Computed values

HSE gives V_O in a-In-Ga-Zn-O (In:Ga:Zn = 1:2:1) (32 sampled sites that can trap electrons, Fermi level at the conduction band minimum) (remark: a learned potential made the glass; not checked against measurements) a fraction of sites where charge state 0 has the lowest formation energy of 56 % and a fraction of sites where charge state +2 has the lowest formation energy of 44 %. DD-PBE0 gives doubly H-occupied O vacancy in low-density a-InGaZnO<sub>4</sub>, ρ = 4.75 g cm⁻³ (8 sampled sites that can trap electrons, Fermi level at the conduction band minimum) (remark: a learned potential made the glass; not checked against measurements) a fraction of sites where charge state 0 has the lowest formation energy of 100 %.